First-principles data

Si₂CGe (Pmc2₁) / r2SCAN meta-GGA / N(E) within ~0.4 eV of EF: 0.070 states/eV per atom
MgGePb₂N₄ (I-4) / DFT (PBEsol) / N(E) within ~0.4 eV of EF: 0.218 states/eV per atom
L12 AuCu3 (Pm-3m), (111) surface, 12.9 Å film / EAM (force field) / surface energy: 1.31 J/m²
baddeleyite-type TaNO, (001)-oriented surface, 5.1 Å slab / DFT-LDA / EA: 5.30 eV